Calculated properties

Calculations on ZnAgPdCa (space group R3m, no. 160) with DFT-r2SCAN yield a volume of 20.7 Å³ per atom.
Calculations on W₂HfN (space group Cmmm, no. 65) with DFT-PBEsol (remark: without LO-TO splitting) yield a highest zone-center phonon of 618 cm⁻¹.
With DFT-PBEsol, we obtain for Cd₂Sn₂AsBiSb₂ (space group C2, no. 5) a shear modulus (Hill average) of 17.52 GPa, a Young's modulus (Hill average) of 46.21 GPa, a Poisson's ratio (Hill average) of 0.319, a longitudinal speed of sound in a polycrystal of 3.265 km/s, a transverse speed of sound in a polycrystal of 1.684 km/s and an elastic Debye temperature of 174.6 K.
With TASK, we obtain for AlAgS₂ (space group R3̄m, no. 166) (-1% isotropic strain within the (0001) plane) a calculated band gap of 2.71 eV. When unstrained AlAgS2 (chalcopyrite, I-42d) is measured, the band gap is 3.13 eV.